Calculated properties

We ran HSE on the magnesium yttrium silicide Mg$_{2}$YSi$_{2}$ [I4/mmm] (remark: doubtful: it includes the strain energy of another functional's geometry) and found that its formation energy is -0.39 eV atom⁻¹.

When InAu$_{2}$Bi intermetallic [Amm2] is calculated with PET-OMAD-S (machine-learned potential), the formation energy is -0.12 eV atom⁻¹.

We ran PET-OMat-S (machine-learned potential) on ordered Mo$_{0.5}$W$_{0.5}$Co$_{4}$Pt [Pmn2$_{1}$] (2 + 2 superlattice) and found that its formation energy is -0.03 eV atom⁻¹.

We ran OFR2 on the scandium rhodium nickel boride ScRh$_{2}$NiB [P4/mmm] (remark: doubtful: it includes the strain energy of another functional's geometry) and found that its formation energy is -0.71 eV atom⁻¹.

When Rb2SrCaAsP [Pmm2] (1 + 1 superlattice) is calculated with BEEF-vdW, the formation energy is -0.80 eV atom⁻¹.

When BaSrCaIn$_{2}$Sb$_{4}$ [Cm] (1 + 1 superlattice) is calculated with MACE-MPA-0 (machine-learned potential), the formation energy is -0.69 eV atom⁻¹.

When La$_{2}$CuAuIn$_{2}$Ga$_{4}$ [Pmm2] (1 + 1 superlattice) is calculated with PET-MAD-S 1.6 (machine-learned potential), the formation energy is -0.62 eV atom⁻¹.

When scheelite-type SrMoO4 [I41/a] is calculated with r²SCAN+rVV10 (remark: doubtful: it includes the strain energy of another functional's geometry), the formation energy is -2.85 eV atom⁻¹. Measurements on it find a formation enthalpy of -370 kcal/mol (298 K).

When FeRuAlP [Pmm2] (1 + 1 superlattice) is calculated with GGA-PBEsol, the formation energy is -0.38 eV atom⁻¹.

When ordered Sr$_{0.5}$Ca$_{0.5}$AuBi [P3m1] (2 + 2 superlattice) is calculated with GGA-PBEsol, the formation energy is -0.73 eV atom⁻¹.

When LaAu$_{2}$Sn$_{2}$ intermetallic [P4/nmm] is calculated with r²SCAN, the formation energy is -0.67 eV atom⁻¹.

When RhAuCd$_{2}$In$_{2}$ intermetallic [P4/mmm] (4 + 4 superlattice) is calculated with r²SCAN, the formation energy is -0.24 eV atom⁻¹.

When MgZrCo$_{4}$ intermetallic [F$\bar{4}$3m] is calculated with rVV10, the formation energy is -0.24 eV atom⁻¹.

When GaAlSeS [P3m1] is calculated with r²SCAN+D3(BJ), the formation energy is -0.86 eV atom⁻¹.

When Ta$_{5}$V$_{5}$Ru$_{2}$ intermetallic [Pmma] (2 + 2 superlattice) is calculated with GGA-PBEsol, the formation energy is -0.14 eV atom⁻¹.

When ordered GaP$_{0.5}$Sb$_{0.5}$ [Cm] is calculated with LDA, the formation energy is -0.19 eV atom⁻¹.

We ran GGA-PBEsol on AgCuAuInBi2 [Pmm2] (1 + 1 superlattice) and found that its formation energy is 0.04 eV atom⁻¹.

When HfPb$_{2}$ intermetallic [Cmcm] is calculated with r²SCAN, the formation energy is 0.08 eV atom⁻¹.

We ran r²SCAN on SrYO$_{2}$I [I4mm] and found that its formation energy is -3.10 eV atom⁻¹.

When Hf3Nb3Sn2 [R-3] (2 + 2 superlattice) is calculated with r²SCAN+D3(BJ)-ATM, the formation energy is -0.26 eV atom⁻¹.

We ran BLYP on Ti$_{4}$CrWGa$_{4}$ intermetallic [P4/m] (remark: doubtful: it includes the strain energy of another functional's geometry) and found that its formation energy is -0.18 eV atom⁻¹.

We ran r²SCAN on AgAuAl$_{2}$ intermetallic [P$\bar{1}$] (2 + 2 superlattice) and found that its formation energy is -0.21 eV atom⁻¹.

We ran r²SCAN on rocksalt GaTe and found that its formation energy is -0.22 eV atom⁻¹. In the lab, GaTe (C2/m) shows a formation enthalpy of -78 kJ/mol, or -0.40421 eV/atom (298 K, calorimetry).

When NbAlCo4 [Pmma] (2 + 2 superlattice) is calculated with MS1 (remark: doubtful: it includes the strain energy of another functional's geometry), the formation energy is -0.31 eV atom⁻¹.

When Ni2Pd2Si [Cmmm] (3 + 3 superlattice) is calculated with PET-OMat-S (machine-learned potential), the formation energy is -0.30 eV atom⁻¹.

We ran r²SCAN on TaNi$_{3}$Ga$_{2}$ intermetallic [P4/mmm] and found that its formation energy is -0.33 eV atom⁻¹.

When PtAg$_{3}$ intermetallic [Pm$\bar{3}$m] is calculated with r²SCAN, the formation energy is -0.02 eV atom⁻¹.

We ran r²SCAN-L on YAgSi [P63/mmc] (remark: doubtful: it includes the strain energy of another functional's geometry) and found that its formation energy is -0.52 eV atom⁻¹.

When WRh$_{2}$Cu intermetallic [I4/mmm] is calculated with AM05 (remark: doubtful: it includes the strain energy of another functional's geometry), the formation energy is -0.14 eV atom⁻¹.

When Sc$_{4}$As$_{2}$BiSb [R$\bar{3}$m] (2 + 2 superlattice) is calculated with GGA-PBEsol, the formation energy is -1.12 eV atom⁻¹.

When Zn4S2SeTe [I-4] is calculated with revTPSS (remark: doubtful: it includes the strain energy of another functional's geometry), the formation energy is -0.59 eV atom⁻¹.

We ran GGA-PBEsol on NaLiLaBiSe$_{4}$ [Pm] (2 + 2 superlattice) and found that its formation energy is -1.21 eV atom⁻¹.